Computed values

Calculations on ordered GeTe0.5Se0.5 (R-3m, #166) with HSE06 yield a calculated band gap of 0.53 eV.
Calculations on AsBaCa2Cd5MgP5 (P3m1, #156) with r2SCAN yield a calculated band gap of 1.17 eV.